DFT results

With r2SCAN, we obtain for a Ga atom (bonded to 4 O at 1.85 to 1.89 Å) in amorphous Ga-Zn-O with Ga:Zn = 1:1 (quenched structure 8, no defects) (remark: such values missed their lab check; a learned potential made the glass) a quadrupole coupling C_Q of ⁷¹Ga of 8.6 MHz and a field-gradient asymmetry η of 0.62.

With r2SCAN, we obtain for a Ga atom (bonded to 4 O; 3.25 Å from the defect) at an O vacancy holding one H (charge -1; as H on metal; the missing O was bonded to 2 In, 1 Ga and 1 Zn; nearest metals In at 1.8 Å, Zn at 1.9 Å, Ga at 2.3 Å, In at 2.6 Å and Zn at 3.0 Å) in amorphous-phase InGaZnO$_4$ (remark: such values missed their lab check; a learned potential made the glass; it may ionize in a larger cell; metals trap two of the electrons, and in HSE06 such forms are almost never as stable as charge +1) a quadrupole coupling C_Q of ⁷¹Ga of 19.7 MHz and a field-gradient asymmetry η of 0.47.

Calculations on a Ga atom (bonded to 4 O at 1.80 to 1.89 Å) in amorphous Ga-Zn-O with Ga:Zn = 5:1 (quenched structure 3, no defects) with HSE06 on r2SCAN geometries (remark: such values missed their lab check; a learned potential made the glass) yield a quadrupole coupling C_Q of ⁷¹Ga of -11.4 MHz.

Calculations on a Ga atom (bonded to 4 O at 1.79 to 1.89 Å) in amorphous In-Ga-O with In:Ga = 1:2 (quenched structure 8, no defects) with HSE06 on r2SCAN geometries (remark: such values missed their lab check; a learned potential made the glass) yield a quadrupole coupling C_Q of ⁷¹Ga of -14.9 MHz.

With LAK on r2SCAN geometries, we obtain for a Ga atom (bonded to 6 O; 3.74 Å from the defect) at an O vacancy (charge +2; the missing O was bonded to 1 In, 2 Ga and 1 Zn; nearest metals In at 2.4 Å, Ga at 2.5 Å, Zn at 2.7 Å, Ga at 2.8 Å and Zn at 3.2 Å) in amorphous mixed oxide of indium, gallium and zinc in the atomic proportions 1:4:1 (remark: such values missed their lab check; a learned potential made the glass; includes a lasting rearrangement of the glass) a quadrupole coupling C_Q of ⁷¹Ga of -16.8 MHz.

Calculations on a Ga atom (bonded to 4 O; 3.10 Å from the defect) at interstitial H (charge -1; as H on metal; nearest metals Ga at 1.6 Å, In at 2.0 Å, Zn at 3.0 Å, Ga at 3.1 Å and In at 3.5 Å) in amorphous In-Ga-Zn oxide (In:Ga:Zn = 2:3:1) with HSE06 on r2SCAN geometries (remark: such values missed their lab check; a learned potential made the glass; usually not the lowest form at this charge; includes a lasting rearrangement of the glass) yield a quadrupole coupling C_Q of ⁷¹Ga of 11.8 MHz.

Calculations on a Ga atom (bonded to 5 O; to 6 O without the defect; 2.36 Å from the defect) at an O vacancy holding two H (charge +2; as one H on metal and a hydroxyl; the missing O was bonded to 2 Ga and 1 Zn; nearest metals Ga at 1.7 Å, Zn at 2.1 Å, Ga at 2.9 Å, Ga at 3.1 Å and Zn at 3.3 Å) in amorphous mixed oxide of indium, gallium and zinc in the atomic proportions 1:2:1 with HSE06 on r2SCAN geometries (remark: such values missed their lab check; a learned potential made the glass; includes a lasting rearrangement of the glass) yield a quadrupole coupling C_Q of ⁷¹Ga of 8.6 MHz.

Calculations on a Ga atom (bonded to 5 O at 1.87 to 1.96 Å) in amorphous In-Ga-O with In:Ga = 1:5 (quenched structure 3, no defects) with HSE06 on r2SCAN geometries (remark: such values missed their lab check; a learned potential made the glass) yield a quadrupole coupling C_Q of ⁷¹Ga of -17.5 MHz.

With r2SCAN, we obtain for a Ga atom (bonded to 4 O at 1.86 to 1.91 Å) in amorphous Ga-Zn-O with Ga:Zn = 2:1 (quenched structure 6, no defects) (remark: such values missed their lab check; a learned potential made the glass) a quadrupole coupling C_Q of ⁷¹Ga of -18.8 MHz and a field-gradient asymmetry η of 0.62.

Calculations on a Ga atom (with a share of the trapped electrons; neighbours O at 1.86, 1.88 and 2.03 Å; nearest metal Ga at 2.48 Å; 1.64 Å from the defect) at an O vacancy holding one H (charge -1; as H on metal; the missing O was bonded to 1 In, 2 Ga and 1 Zn; nearest metals Ga at 1.6 Å, Ga at 1.6 Å, Zn at 2.1 Å, In at 2.1 Å and In at 3.7 Å) in amorphous mixed oxide of indium, gallium and zinc in the atomic proportions 2:1:1 with HSE06 on r2SCAN geometries (remark: such values missed their lab check; a learned potential made the glass; it may ionize in a larger cell; metals trap two of the electrons, and in HSE06 such forms are almost never as stable as charge +1) yield a quadrupole coupling C_Q of ⁷¹Ga of -23.6 MHz and a field-gradient asymmetry η of 0.74.

With HSE06 on r2SCAN geometries, we obtain for a Ga atom (bonded to 4 O; 3.25 Å from the defect) at an O vacancy (charge +2; the missing O was bonded to 1 In, 2 Ga and 1 Zn; nearest metals In at 2.3 Å, Zn at 2.4 Å, Ga at 2.6 Å, Ga at 2.7 Å and Ga at 3.1 Å) in amorphous mixed oxide of indium, gallium and zinc in the atomic proportions 3:2:1 (remark: such values missed their lab check; a learned potential made the glass; the sign means little, as η is near 1) a quadrupole coupling C_Q of ⁷¹Ga of -19.7 MHz.

Calculations on a Ga atom (bonded to 4 O; 3.90 Å from the defect) at an O vacancy (charge +2; the missing O was bonded to 4 In; nearest metals In at 2.0 Å, In at 2.6 Å, In at 2.6 Å, In at 2.7 Å and In at 3.6 Å) in amorphous mixed oxide of indium, gallium and zinc in the atomic proportions 4:1:1 with LAK on r2SCAN geometries (remark: such values missed their lab check; a learned potential made the glass; includes a lasting rearrangement of the glass) yield a quadrupole coupling C_Q of ⁷¹Ga of 7.4 MHz.

With r2SCAN, we obtain for a Ga atom (bonded to 4 O; 2.39 Å from the defect) at interstitial H (charge +1; as a hydroxyl; nearest metals Ga at 2.4 Å, In at 2.5 Å, In at 2.5 Å, Zn at 2.7 Å and Ga at 2.9 Å) in amorphous mixed oxide of indium, gallium and zinc in the atomic proportions 1:3:2 (remark: such values missed their lab check; a learned potential made the glass) a quadrupole coupling C_Q of ⁷¹Ga of 19.2 MHz and a field-gradient asymmetry η of 0.53.

Calculations on a Ga atom (bonded to 4 O; to 5 O without the defect; 3.37 Å from the defect) at an O vacancy holding two H (charge 0; as two H on metals; the missing O was bonded to 3 Ga; nearest metals Ga at 1.9 Å, Ga at 2.2 Å, Ga at 2.6 Å, Ga at 2.7 Å and Ga at 2.9 Å) in amorphous-phase Ga$_2$O$_3$ with r2SCAN (remark: such values missed their lab check; a learned potential made the glass) yield a quadrupole coupling C_Q of ⁷¹Ga of 14.8 MHz and a field-gradient asymmetry η of 0.87.

Calculations on a Ga atom (bonded to 4 O at 1.84 to 1.92 Å) in amorphous In-Ga-O with In:Ga = 1:1 (quenched structure 6, no defects) with HSE06 on r2SCAN geometries (remark: such values missed their lab check; a learned potential made the glass) yield a quadrupole coupling C_Q of ⁷¹Ga of -13.8 MHz.

With LAK on r2SCAN geometries, we obtain for a Ga atom (bonded to 4 O; 3.30 Å from the defect) at interstitial H (charge -1; as a hydroxyl; nearest metals Zn at 2.4 Å, Zn at 2.4 Å, Zn at 2.7 Å, Zn at 2.9 Å and Ga at 3.3 Å) in amorphous Ga-Zn oxide (Ga:Zn = 1:2) (remark: such values missed their lab check; a learned potential made the glass; metals trap two of the electrons, and in HSE06 such forms are almost never as stable as charge +1; includes a lasting rearrangement of the glass; the sign means little, as η is near 1) a quadrupole coupling C_Q of ⁷¹Ga of -6.5 MHz.

With r2SCAN, we obtain for a Ga atom (bonded to 4 O at 1.82 to 1.92 Å) in amorphous In-Ga-O with In:Ga = 2:1 (quenched structure 7, no defects) (remark: such values missed their lab check; a learned potential made the glass) a quadrupole coupling C_Q of ⁷¹Ga of 22.5 MHz and a field-gradient asymmetry η of 0.59.

Calculations on a Ga atom (bonded to 4 O at 1.82 to 1.88 Å) (the higher in coupling of 2 such) in amorphous Ga-Zn-O with Ga:Zn = 1:5 (quenched structure 7, no defects) with HSE06 on r2SCAN geometries (remark: such values missed their lab check; a learned potential made the glass) yield a quadrupole coupling C_Q of ⁷¹Ga of 14.1 MHz.